Computed values

Crystal	Symmetry	System	Theory	Remark	Result
Ag₂In	#8	+1.2% biaxial strain in the (001) plane	PBE	-	atomic volume 20.0 Å³/atom
Sc2GaN3	P-3m1	+1% biaxial strain in the (0001) plane	HSE06	-	calculated minimum direct band gap 3.252 eV
RbYOSe	#25	-	PBE	-	formation energy -1.98 eV atom⁻¹
Zr₂GeSi₃	#12	-	rSCAN	doubtful: it includes the strain energy of another functional's geometry	formation energy -0.66 eV atom⁻¹
SiGe	#119	-	PBE	-	DOS within ~0.2 eV of EF 0.373 states/eV per atom; mean carrier speed at the Fermi energy 13.08 10⁵ m/s
Ti₃HfCN₃	#160	-1% biaxial strain in the (0001) plane	PBE	-	DOS within ~0.2 eV of EF 0.356 states/eV per atom; strain energy per atom 3.661 meV/atom; mean in-plane stress (negative in compression) -5.576 GPa
LaLuAl₂O₆	#123	-	r2SCAN+D3(BJ)-ATM	doubtful	mh* (harmonic average over directions) 0.871 m_0
ZrTiGeSi₃	#5	-	PBE	-	unit-cell edge length a 5.027 Å; lattice parameter b 8.598 Å; lattice parameter c 5.086 Å; theoretical density 5.139 g cm⁻³; mean nearest-neighbor separation 2.629 Å; β angle of the conventional unit cell 119.5 °
titanium orthosilicate	#65	+1.6% biaxial strain in the (001) plane	HSE06	-	calculated minimum direct band gap 2.658 eV
Pb3Zr2TiO9	Pm	+0.8% biaxial strain in the (010) plane	r2SCAN	-	unit-cell edge length a 4.277 Å; lattice parameter b 4.050 Å; lattice parameter c 12.32 Å; theoretical density 7.751 g cm⁻³; mean nearest-neighbor separation 2.053 Å; smallest first-neighbour distance of zirconium 1.994 Å
MnFe4Ni5	P2/m	-	MACE-MPA-0 (machine-learned potential)	-	Voigt–Reuss–Hill shear modulus 86.43 GPa; Young's modulus E in the Hill approximation 221.3 GPa
W₄S₃Se₅	#156	-2% biaxial strain in the (0001) plane	HSE06@PBE	-	calculated minimum direct band gap 1.749 eV